Simulation summary

We ran r²SCAN on a Ga atom (bonded to 4 O at 1.80 to 1.89 Å) in amorphous InGaZnO4 of low density (4.75 g/cm³) (defect-free, quenched sample 3) (remark: such values missed their lab check; a learned potential made the glass) and found that its ⁷¹Ga quadrupolar coupling constant C_Q is 24.2 MHz and its quadrupolar asymmetry is 0.47.